{"compound": "α-cristobalite SiO2(101) with a single-silanol density of 4.9 nm⁻²", "system": "band of the O-H stretch of OH bonded to Si (one mode per cell) at the reacting site after the step O-H* + SiMe3(NMe2) → O-SiMe3* + HNMe2, 1.6 nm² per periodic cell", "method": "r²SCAN+rVV10", "remark": "the product may have lower forms", "mean length of the bonds involved in the stretch [Å]": 0.962, "Cartesian force constant of the bonded pair projected onto the bond axis [eV/Å²]": 49.7}
{"compound": "(0001)-oriented α-Al2O3 with a hydroxylated surface (15.3 bridging OH sites/nm²)", "system": "band of the C-C stretch of CH bonded to two C and Ru (mixed with the bend of CH bonded to two C and Ru; the lower in wavenumber of 2 such; 2 modes per cell) at the reacting site after the step O-H* + Ru(EtCp)2 → O-Ru(EtCp)* + EtCpH, 1.4 nm² per periodic cell", "method": "r²SCAN+rVV10", "remark": "the product may have lower forms", "mean length of the bonds involved in the stretch [Å]": 1.438, "Cartesian force constant of the bonded pair projected onto the bond axis [eV/Å²]": 26.8, "fraction of the band's vibrational character from the assigned motion [%]": 52}
{"compound": "(0001) face of beta-Si3N4 carrying 6.0 NH2 sites and 6.0 NH sites per nm²", "system": "band of the symmetric N-H stretch of weakly hydrogen-bonded NH2 bonded to Si (one mode per cell) at the reacting site after the step N-H* + Ru(EtCp)(dmpd) → N-Ru(EtCp)* + Hdmpd (dmpd = 2,4-dimethylpentadienyl), 1.5 nm² per periodic cell", "method": "PBEsol", "remark": "the product may have lower forms", "mean length of the bonds involved in the stretch [Å]": 1.025}
{"compound": "clean, 2×1-reconstructed (001) face of silicon", "system": "band of the Ge-H stretch of GeH bonded to three Si (one mode per cell) at the reacting site after the step SnH4(g) → SnH3* + H* (at neighbouring atoms of two dimers in one row (bare Ge and bare Ge)), 2.4 nm² per periodic cell", "method": "rev-vdW-DF2", "remark": "the product may have lower forms", "mean length of the bonds involved in the stretch [Å]": 1.559}